Task: estimate the HISS result for a (101̄1)-oriented surface of Ir₂Cu₃ (R3̄m) (9.2 Å thick film).
Answer: density of states within about 0.2 eV of the Fermi level 0.451 states/eV per atom

Q: What does r²SCAN give for a (010)-oriented surface of Pt₅AgZn₆ (Cmmm) (6.0 Å thick film)?
A: The density of states within about 0.2 eV of the Fermi level is 0.292 states/eV per atom.

Task: estimate the HSE06 result for Ni2CuSn4 (R-3m).
Answer: density of states within about 0.2 eV of the Fermi level 0.265 states/eV per atom

Q: What does N12 give for a (001) thin film of CaPd₂Sn (~11 Å thick, indexed on the ordered crystal's axes, outermost Ca replaced by Mg)?
A: The density of states within about 0.2 eV of the Fermi level is 0.446 states/eV per atom.

Q: What does r²SCAN give for the (001) surface of Pt3Si (Pnma) (11.0 Å film)?
A: The density of states within about 0.2 eV of the Fermi level is 0.414 states/eV per atom.

Q: What does r²SCAN give for Rh₃Ni (I4/mmm)?
A: The density of states within about 0.2 eV of the Fermi level is 1.121 states/eV per atom, the mean Fermi velocity is 3.680 10⁵ m/s, the spin polarisation near the Fermi level is -24.18 % and the largest spin moment on one atom is 0.939 μB.

Q: What does LDA give for a (101̄0)-oriented surface of Zr₃Ti₃SiAs₂ (P6̄2m) (6.0 Å thick film)?
A: The density of states within about 0.2 eV of the Fermi level is 1.247 states/eV per atom.

Task: estimate the LDA result for MgZrSn (P4/nmm).
Answer: density of states within about 0.2 eV of the Fermi level 0.488 states/eV per atom